Computed values

crystal  case  theory  remark  ΔE$_{B}$(Ta 4f) relative to Ta_Hf (q = +1) [eV]
monoclinic hafnia  Ta replacing Hf adjacent to Al replacing Hf (Ta$_{Hf}$–Al$_{Hf}$), charge 0, atom: Ta with 7 O at 1.95 to 2.26 Å, part of the defect  HSE06 ΔSCF on r²SCAN geometries  such values missed their lab check, which had only other elements; the frozen core may make Ta's shifts 10 to 20% too large  -0.45